Within r²SCAN+rVV10, polar orthorhombic (Pca21) HfO2 with Al on 12.5% of the cation sites and compensating vacancies on 3.12% of the O sites ((001) film, in-plane biaxial strain -2%, a single quasi-random Hf28Al4O62 configuration) (remark: a more distorted form of the stress-free polar phase is lower) is found to have a mean Bader charge of O of -1.40 e.